Simulation summary

PET-MAD-S 1.6 (machine-learned potential) gives a neutral zinc-on-copper antisite (Zn_Cu) in CuZnS₂ [P3m1, No. 156] (36-atom supercell at +2% equibiaxial strain parallel to (0001), pure elements as reservoirs) a ΔE_f of -1.43 eV.

PET-OMAD-S (machine-learned potential) predicts that a neutral gallium-site vacancy (V_Ga) in CuAu-type In₀.₅Ga₀.₅As (32 atoms per supercell, pure elements as reference) has a ΔE_f of 2.90 eV.